Simulation summary

orthorhombic HfV<sub>3</sub>O<sub>8</sub> in C222, No. 21 was studied in PBEsol, where its calculated band gap equals 0.00 eV.

monoclinic SnSi<sub>4</sub>C<sub>2</sub>Ge<sub>3</sub> in Cm, No. 8 (-1% isotropic strain within the (001) plane) was studied in r²SCAN, where its volume equals 17.3 Å^3/atom.

Within PBE, alpha-GaPO<sub>4</sub> (uniaxial strain ∥ [11-20]: -1.5%) is found to have a ⟨ε<sub>⊥</sub>⟩ of 0.316 %.

Within PBEsol, monoclinic BaSrBi<sub>4</sub>O<sub>12</sub> in P2/m, No. 10 is found to have a ρ<sub>calc</sub> of 6.928 g/cm3, a mean distance to the closest neighbouring atom of 2.173 angstrom, a unit-cell edge length a of 5.551 angstrom, a b of 9.683 angstrom, a unit-cell parameter c of 5.586 angstrom and an interaxial angle β in the conventional cell of 90.04 °.

cubic LaAl<sub>2</sub> in Fd-3m, No. 227 (cell parameters taken from ScAl<sub>2</sub>) was studied in PBEsol, where its lowest zone-centre optic mode frequency (negative when imaginary) equals 127.9 cm⁻¹.

cubic YHfFe<sub>4</sub> in F-43m, No. 216 (cell parameters taken from ScHfFe<sub>4</sub>) was studied in PBEsol, where its N(E) within ~0.2 eV of E<sub>F</sub> equals 0.861 states/eV per atom, its spin polarisation of the electronic states near the Fermi level equals 13.97 % and its max. atomic spin moment m<sub>s</sub> equals 1.586 μ_B.

A sheet of Sb2SSeTe was studied in LDA (remark: doubtful), where its electron affinity equals 5.00 eV.

HfNbSi2 in Pmmn was studied in PBE, where its volume equals 16.9 Å^3/atom.